DFT (r2SCAN) gives C on O's site in HfO2 [Pca21] (on the O site with 4 Hf neighbours at a mean 2.18 Å, net spin 0 μB at charge +6 and 1 μB at charge +5, in a metastable form at charge +5) (remark: it has rearranged away from the named sites; one charge is never the lowest (negative U); an unsure charge correction; a lower structure may be missing) a mass-weighted displacement ΔQ between the charge states (+6/+5) of 2.95 amu^½ Å and a largest displacement of an atom between the charge states (+6/+5) of 0.28 Å.
HISS predicts that Y at the Zr position (YZr) in ordered Hf$_{0.5}$Zr$_{0.5}$O$_{2}$ [Pc, no. 7] (total magnetization (μB): 1 for q = 0, 0 for q = -1) (remark: the same atoms are lower as another defect) has a mass-weighted displacement ΔQ between the charge states (0/-1) of 3.32 amu^½ Å and a largest displacement of an atom between the charge states (0/-1) of 0.17 Å.
hybrid DFT (HSE06) predicts that near-interface V_Ge in a SiO$_{2}$/Si$_{0.75}$Ge$_{0.25}$(110) stack (Si$_{0.75}$Ge$_{0.25}$ strained to the Si lattice) (d$_{int}$ = 2.9 Å in Si$_{0.75}$Ge$_{0.25}$ (interface #1), 1NN shell: 1 Ge, 3 Si) (remark: one site in one model; one charge is only metastable; the defect moves or rebonds away from this site; not converged with the cell's size; this method missed its lab check; includes rebonding) has a mass-weighted displacement ΔQ between the charge states (+2/0) of 14.7 amu^½ Å.
DFT (r2SCAN) gives Ge on Si's site next to a vacancy of O in α-quartz SiO2 [P3221] (net spin 0 μB at charge +2 and 1 μB at charge +1) (remark: one charge is never the lowest (negative U); an unsure charge correction) a mass-weighted displacement ΔQ between the charge states (+2/+1) of 7.00 amu^½ Å and a largest displacement of an atom between the charge states (+2/+1) of 0.78 Å.
hybrid DFT (HSE06) gives the S–O complex (S$_\text{Si}$–O$_\text{i}$) in silicon (M$_{tot}$ = 1 μ_B at q = +1, M$_{tot}$ = 0 μ_B at q = 0, metastable state at q = 0) a mass-weighted displacement ΔQ between the charge states (+1/0) of 0.73 amu^½ Å and a largest displacement of an atom between the charge states (+1/0) of 0.07 Å.
DD-r2SCAN gives Ca at the In position (CaIn) in cubic indium oxide (In site type: 6 × O at mean 2.18 Å, spin polarization 1 μB at q = 0 and 0 μB at q = -1) (remark: the same atoms are lower as another defect) a mass-weighted displacement ΔQ between the charge states (0/-1) of 3.38 amu^½ Å and a largest displacement of an atom between the charge states (0/-1) of 0.26 Å.
HISS predicts that the Si–O complex (Si$_\text{C}$–O$_\text{i}$) in 4H-silicon carbide (C_h site, net magnetic moment 1 μB when the charge is -1 and 0 μB when it is -2) (remark: one charge is never the lowest (negative U)) has a mass-weighted displacement ΔQ between the charge states (-1/-2) of 2.01 amu^½ Å and a largest displacement of an atom between the charge states (-1/-2) of 0.26 Å.
HISS gives As at the O position (AsO) in monoclinic zirconia (O site with Zr coordination number 3 and average bond distance 2.09 Å, supercell moment 0 μB for charge +3, 1 μB for charge +2, metastable atomic arrangement for charge +3) (remark: it has rearranged away from the named sites; one charge is never the lowest (negative U)) a mass-weighted displacement ΔQ between the charge states (+3/+2) of 4.96 amu^½ Å and a largest displacement of an atom between the charge states (+3/+2) of 0.54 Å.